DFT results

GaAs(110) (F-43m)/CdS(110) (F-43m) interface by HSE06 (remark: this method missed its lab check) => band offset CBM(GaAs) − CBM(CdS) 0.61 eV
CuInTe2(110) (I-42d)/GaSb(110) (F-43m) interface by r2SCAN+rVV10 with dielectric-dependent hybrid r2SCAN band edges (remark: this method missed its lab check) => band offset CBM(CuInTe2) − CBM(GaSb) -0.08 eV